Simulation summary

Compound; Symmetry; Theory; Result; observed
CO; #198; r2SCAN+rVV10; "D_calc 1.16 g/cm^3; cohesive energy 5.63 eV atom⁻¹"; density = 1.05 g/cm³ (solid, corrected to 0 K)
BiAl2I7; P21/m; r2SCAN+D4; "D_calc 4.47 g/cm^3; energy relative to the most stable decomposition products 63 meV per atom"; -